First-principles data

the reaction cyclo[C(CH(CH3)2)CHCH2C(CH3)CHCH]* → cymene* + H* on Ru(10-11) (cymene: p-cymene) was studied in RPBE//rev-vdW-DF2 (remark: the saddle is mainly another motion than the bond's breaking), where its transition-state energy relative to the adsorbed reactant equals 0.33 eV. the reaction AlH3(N(CH3)3)* → AlH2(N(CH3)3)* + H* on Mo(110) precovered with 5.3 Br per nm² (1.12 nm² of surface per periodic cell) was studied in RPBE//rev-vdW-DF2 (remark: the layer rearranges into a higher form than its reference, and a lower one may exist; it may split as it lands), where its transition-state energy relative to the adsorbed reactant equals 0.22 eV.